{"formula": "Heusler LuPd2Sn", "xc": "r2SCAN", "intensity reflection coefficient at 450 nm [%]": 32, "intensity reflection coefficient at 550 nm [%]": 59, "intensity reflection coefficient at 633 nm [%]": 62, "intensity reflection coefficient at 650 nm [%]": 63}
{"formula": "Ba4PtAg2", "sg": "C2/m, monoclinic", "xc": "r2SCAN", "intensity reflection coefficient at 450 nm [%]": 43, "intensity reflection coefficient at 550 nm [%]": 51, "intensity reflection coefficient at 633 nm [%]": 53, "intensity reflection coefficient at 650 nm [%]": 53}
{"formula": "Y2Nb2Ge2C", "sg": "I4/mmm, tetragonal", "xc": "r2SCAN", "intensity reflection coefficient at 450 nm [%]": 42, "intensity reflection coefficient at 550 nm [%]": 46, "intensity reflection coefficient at 633 nm [%]": 49, "intensity reflection coefficient at 650 nm [%]": 50}
{"formula": "TiNb3In2C2", "sg": "P3m1, trigonal", "xc": "r2SCAN", "intensity reflection coefficient at 450 nm [%]": 51, "intensity reflection coefficient at 550 nm [%]": 48, "intensity reflection coefficient at 633 nm [%]": 47, "intensity reflection coefficient at 650 nm [%]": 47}
{"formula": "β-USi2", "sg": "P6/mmm", "xc": "r2SCAN", "intensity reflection coefficient at 450 nm [%]": 49, "intensity reflection coefficient at 550 nm [%]": 54, "intensity reflection coefficient at 633 nm [%]": 57, "intensity reflection coefficient at 650 nm [%]": 58}
{"formula": "HfNbMo", "sg": "I4mm, tetragonal", "xc": "r2SCAN", "intensity reflection coefficient at 450 nm [%]": 56, "intensity reflection coefficient at 550 nm [%]": 57, "intensity reflection coefficient at 633 nm [%]": 57, "intensity reflection coefficient at 650 nm [%]": 56}
{"formula": "Ca4RhPt", "sg": "C2/c", "xc": "r2SCAN", "intensity reflection coefficient at 450 nm [%]": 42, "intensity reflection coefficient at 550 nm [%]": 50, "intensity reflection coefficient at 633 nm [%]": 54, "intensity reflection coefficient at 650 nm [%]": 55}
{"formula": "AuIn3Sn2S8", "sg": "R3m, rhombohedral", "xc": "r2SCAN", "intensity reflection coefficient at 450 nm [%]": 29, "intensity reflection coefficient at 550 nm [%]": 25, "intensity reflection coefficient at 633 nm [%]": 29, "intensity reflection coefficient at 650 nm [%]": 29}
{"formula": "Mg2Ni3Zn", "sg": "P63/mmc", "xc": "r2SCAN", "intensity reflection coefficient at 450 nm [%]": 43, "intensity reflection coefficient at 550 nm [%]": 61, "intensity reflection coefficient at 633 nm [%]": 69, "intensity reflection coefficient at 650 nm [%]": 69}
{"formula": "Ca4In3Ge", "sg": "Pmm2", "xc": "r2SCAN", "intensity reflection coefficient at 450 nm [%]": 45, "intensity reflection coefficient at 550 nm [%]": 52, "intensity reflection coefficient at 633 nm [%]": 51, "intensity reflection coefficient at 650 nm [%]": 53}
{"formula": "La4Y3ScS8", "sg": "R-3m, rhombohedral", "xc": "r2SCAN", "intensity reflection coefficient at 450 nm [%]": 24, "intensity reflection coefficient at 550 nm [%]": 44, "intensity reflection coefficient at 633 nm [%]": 69, "intensity reflection coefficient at 650 nm [%]": 73}
{"formula": "Hf4MnZn3", "sg": "P4/mmm, tetragonal", "xc": "r2SCAN", "intensity reflection coefficient at 450 nm [%]": 52, "intensity reflection coefficient at 550 nm [%]": 53, "intensity reflection coefficient at 633 nm [%]": 55, "intensity reflection coefficient at 650 nm [%]": 55}
{"formula": "Ca2La4As3N2", "sg": "I4/mmm", "xc": "r2SCAN+rVV10", "intensity reflection coefficient at 450 nm [%]": 34, "intensity reflection coefficient at 550 nm [%]": 30, "intensity reflection coefficient at 633 nm [%]": 31, "intensity reflection coefficient at 650 nm [%]": 31}
{"formula": "ZrNiRhZn", "sg": "I-4m2, tetragonal", "xc": "r2SCAN", "intensity reflection coefficient at 450 nm [%]": 52, "intensity reflection coefficient at 550 nm [%]": 49, "intensity reflection coefficient at 633 nm [%]": 50, "intensity reflection coefficient at 650 nm [%]": 51}
{"formula": "TiGa3", "sg": "I4/mmm, tetragonal", "xc": "r2SCAN", "intensity reflection coefficient at 450 nm [%]": 58, "intensity reflection coefficient at 550 nm [%]": 58, "intensity reflection coefficient at 633 nm [%]": 56, "intensity reflection coefficient at 650 nm [%]": 56}
{"formula": "Cu2TeS", "sg": "P-4m2", "xc": "r2SCAN", "intensity reflection coefficient at 450 nm [%]": 14, "intensity reflection coefficient at 550 nm [%]": 72, "intensity reflection coefficient at 633 nm [%]": 82, "intensity reflection coefficient at 650 nm [%]": 82}